Calculated properties

| Crystal | System | Method | Remark | Result |
|---|---|---|---|---|
| gaseous RuH2F2 | name: difluorodihydridoruthenium | binary-encounter-Bethe (BEB) theory on G0W0 levels//ωB97X-D3(BJ) | not checked against measurements | Maxwellian-averaged ionization rate coefficient at an electron temperature of 2 eV 9.4e-17 m³/s; Maxwellian-averaged ionization rate coefficient at an electron temperature of 3 eV 1e-15 m³/s; Maxwellian-averaged ionization rate coefficient at an electron temperature of 5 eV 8.1e-15 m³/s; Maxwellian-averaged ionization rate coefficient at an electron temperature of 10 eV 4.9e-14 m³/s |
| bare Ru(0001) | band of the in-plane vibration of H bonded to three Ru (the lower in wavenumber of 2 such; one mode per cell) at the reacting site after the step OMe* → H2C=O* + H* (earlier: OMe is adsorbed alone), 1.0 nm² cell | rev-vdW-DF2 | such values missed their lab check in r2SCAN+rVV10; the product may have lower forms | harmonic frequency 744 1/cm |
| NH2/NH-terminated β-Si3N4(0001) with 6.0 NH2 nm⁻² and 6.0 NH nm⁻² | N atom (in C6H20N4Ta; bonded to 2 C and Ta; one of 3 alike) of the adsorbed product of the step N-Ta(NMe2)4* + NH3 → N-Ta(NH2)(NMe2)3* + HNMe2 (earlier: Ta(NMe2)5 binds at N-H and loses NMe2 as HNMe2), coverage 0.67 × 10¹⁴ cm⁻² | HSE06 ΔSCF on r2SCAN+rVV10 geometries | not checked against measurements; the product may have lower forms | shift of the N 1s binding energy relative to N bonded to 2 C and Ta in gaseous Ta(NMe2)5, mean over 5 alike atoms -0.94 eV |
| gaseous Cr(CO)4(SMe2) | name: tetracarbonyl(dimethyl sulfide)chromium | B2GP-PLYP-D3(BJ)//ωB97X-D3(BJ) | not checked against measurements; spin-contaminated; this method's vertical and adiabatic electronic energies are in an impossible order, so at least one is poor | EA_ad 0.89 eV |